Simulation summary

HSE06 run on RaMgPH [P3m1], (0001) plane strained biaxially by +1%, remaining dimensions unchanged finished: lowest optical phonon at the zone centre (negative if imaginary) = 115.1 cm⁻¹